Computed values

* Rh2WO6 (P4_2/mnm): r2SCAN+U calculated density 8.30 g/cc, decomposition energy (negative if stable) -3 meV atom⁻¹
* Mn3O2Se (C2/c): hybrid DFT (HSE06) calculated direct band gap 2.09 eV
* NbCrSn4 (F222): DFT (PBEsol) magnetic moment per atom 0.00 Bohr magnetons per atom
* Fr5InTe4 (C2): hybrid DFT (HSE06) calculated Eg 2.04 eV
* Bi2Pd2O2Te (I4mm): r2SCAN+rVV10 calculated density 10.08 g/cc, decomposition energy (negative if stable) 174 meV atom⁻¹, atomization energy per atom 3.83 eV per atom, density of states at the Fermi level 0.16 per eV per atom
* ScTe2 (P-1): a learned potential, on a structure that the potential relaxed and DFT didn't mean atomic volume of the structure optimised with a machine-learned potential and not with DFT 29.54 Å^3/atom, MLIP formation energy (MLIP-relaxed structure, no DFT relaxation) -1.072 eV per atom, energy relative to competing phases from a machine-learning potential, on a geometry optimized with the potential but not with DFT 106 meV atom⁻¹
* (021)-oriented VCr2C surface (Cmcm), treated as non-magnetic: DFT (r2SCAN) electron work function 4.64 eV
* Bi2HgSe4 (R-3m): G0W0 from HSE06 with spin-orbit coupling signed inversion gap at the G0W0 level (negative when bands are inverted) 0.52 eV, energy margin of the topological classification (G0W0) 0.52 eV
* BaSrZrO4 (P-42_1m): PET-MAD, harmonic, on a structure that the potential relaxed and DFT didn't lowest Γ-point optical phonon frequency from a machine-learned potential (negative if imaginary) 62 cm^-1, MLIP highest zone-center phonon frequency without the non-analytical correction 776 cm^-1, lowest phonon frequency at cell-doubling wavevectors from a machine-learning potential (negative if imaginary) 38 cm^-1, most negative phonon frequency (MLIP, 0 if no imaginary modes) 0 cm^-1, maximum phonon frequency (machine-learning potential) 778 cm^-1, mean phonon frequency ⟨ω⟩ (MLIP) 263 cm^-1
* MgReN3 (Ama2): hybrid DFT (HSE06) calculated direct band gap 2.68 eV
* BaSc2Sn3 (P-3m1): DFT (r2SCAN) (remark: the magnetic order is undecided) magnetic moment per atom 0.04 Bohr magnetons per atom
* NaLi4Sc6Cr3O6(CO3)10 (P1): DFT (r2SCAN) atomic volume 10.3 Å^3/atom